Compound	Space group	Method	Result
La2RuGe3	Fmmm	r2SCAN	5d orbital population per La atom (occupied states) 2.0; occupied La 5d band center relative to the Fermi level -2.26 eV; 4f orbital population per La atom (occupied states) 0.2; occupied La 4f band center relative to the Fermi level -1.34 eV; 4d orbital population per Ru atom (occupied states) 7.5; occupied Ru 4d band center relative to the Fermi level -1.71 eV
Li2YbGeOS3	Cm	r2SCAN	4p orbital population per Ge atom (occupied states) 1.3; occupied Ge 4p band center relative to the valence band maximum -6.51 eV; 2p orbital population per O atom (occupied states) 5.1; occupied O 2p band center relative to the valence band maximum -5.75 eV; 3p orbital population per S atom (occupied states) 4.8; occupied S 3p band center relative to the valence band maximum -4.63 eV
Ruddlesden-Popper Rb3Cd2Cl7	-	r2SCAN+rVV10	4p orbital population per Rb atom (occupied states) 6.0; occupied Rb 4p band center relative to the valence band maximum -8.75 eV; 4d orbital population per Cd atom (occupied states) 10; occupied Cd 4d band center relative to the valence band maximum -6.61 eV; 3p orbital population per Cl atom (occupied states) 5.7; occupied Cl 3p band center relative to the valence band maximum -1.21 eV
K3Y3USe8	R-3m	r2SCAN+rVV10	3p orbital population per K atom (occupied states) 6.0; occupied K 3p band center relative to the valence band maximum -13.86 eV; 4d orbital population per Y atom (occupied states) 1.7; 6d orbital population per U atom (occupied states) 2.4; 5f orbital population per U atom (occupied states) 2.9; occupied U 5f band center relative to the valence band maximum -0.58 eV
Pb4O(PO4)2	P2_1/c	r2SCAN	6s orbital population per Pb atom (occupied states) 1.8; occupied Pb 6s band center relative to the valence band maximum -5.26 eV; 6p orbital population per Pb atom (occupied states) 1.0; occupied Pb 6p band center relative to the valence band maximum -3.02 eV; 3p orbital population per P atom (occupied states) 1.1; occupied P 3p band center relative to the valence band maximum -5.07 eV
CsTl3Po2	Immm	r2SCAN+rVV10	6p orbital population per Po atom (occupied states) 4.4; occupied Po 6p band center relative to the valence band maximum -1.86 eV
Ti5AgSn3	P6_3/mcm	r2SCAN	5p orbital population per Sn atom (occupied states) 3.2; occupied Sn 5p band center relative to the Fermi level -2.90 eV
Co3OF5	Pmn2_1	r2SCAN+U	3d orbital population per Co atom (occupied states) 7.0; occupied Co 3d band center relative to the valence band maximum -2.99 eV; 2p orbital population per O atom (occupied states) 5.0; occupied O 2p band center relative to the valence band maximum -2.79 eV; 2p orbital population per F atom (occupied states) 5.7; occupied F 2p band center relative to the valence band maximum -4.42 eV
YFeC2	Amm2	r2SCAN	4d orbital population per Y atom (occupied states) 1.9; occupied Y 4d band center relative to the Fermi level -3.58 eV; 3d orbital population per Fe atom (occupied states) 6.6; occupied Fe 3d band center relative to the Fermi level -2.64 eV; 2p orbital population per C atom (occupied states) 3.3; occupied C 2p band center relative to the Fermi level -5.09 eV
MgTi3N4	Cmmm	r2SCAN	3d orbital population per Ti atom (occupied states) 2.4; occupied Ti 3d band center relative to the Fermi level -4.22 eV; 2p orbital population per N atom (occupied states) 4.3; occupied N 2p band center relative to the Fermi level -4.89 eV
C17H16O2	P21	r2SCAN+rVV10	2p orbital population per C atom (occupied states) 2.9; occupied C 2p band center relative to the valence band maximum -4.34 eV; 1s orbital population per H atom (occupied states) 0.7; occupied H 1s band center relative to the valence band maximum -5.25 eV; 2p orbital population per O atom (occupied states) 4.7; occupied O 2p band center relative to the valence band maximum -3.46 eV
Zr2Zn15Al2	R-3m	r2SCAN	4d orbital population per Zr atom (occupied states) 3.8; occupied Zr 4d band center relative to the Fermi level -2.14 eV; 3d orbital population per Zn atom (occupied states) 10; occupied Zn 3d band center relative to the Fermi level -8.27 eV; 3p orbital population per Al atom (occupied states) 3.3; occupied Al 3p band center relative to the Fermi level -4.30 eV